According to PBEsol on HSE06 geometries, an In vacancy (V$_{In}$) in Ga1 In1 O4 Zn1 [P2/m, monoclinic] (Ga and Zn ordered in rows, charge -2, spin 1/2, on the In site with 6 O at a mean 2.19 Å, about Cs symmetry, nucleus: In with 6 O at 2.11 to 2.29 Å, 3.97 Å from the atom with the most spin, mean of 2 alike) (remark: the isotropic part lacks core polarization) has a Fermi contact hyperfine parameter a of ¹¹⁵In of -15.2 MHz and a ¹¹⁵In anisotropic HF coupling A$_{aniso}$ (A∥ = A$_{iso}$ + 2A_aniso) of 0.13 MHz.
According to DD-PBE0 on HSE06 geometries, an Y-on-In substitution (Y$_{In}$) in bixbyite In$_2$O$_3$ (charge +1, spin 1/2, on the In site with 6 O at a mean 2.19 Å, about C2 symmetry, nucleus: In with 6 O at 2.12 to 2.23 Å, 4.96 Å from the atom with the most spin, mean of 2 alike) (remark: the isotropic part lacks core polarization) has a Fermi contact hyperfine parameter a of ¹¹⁵In of -14.7 MHz and a ¹¹⁵In anisotropic HF coupling A$_{aniso}$ (A∥ = A$_{iso}$ + 2A_aniso) of 0.51 MHz.